Calculated properties

r²SCAN+rVV10 run on clean amorphous InGaZnO4 surface, surface O atom (bonded to Ga and In, and to Si of the adsorbate; 0.1 Å below the adsorbate-free surface's top heavy atom) beside intact adsorbed Si2Cl6, adsorbed at an areal density of 0.86/nm² (remark: one small patch, and a learned potential made the glass; at best metastable, as a reacted form is lower) finished: interatomic distance between bonded O and Ga atoms = 1.89 Å, interatomic distance between bonded O and In atoms = 2.17 Å, length of the O-Si bond to the adsorbed species = 1.68 Å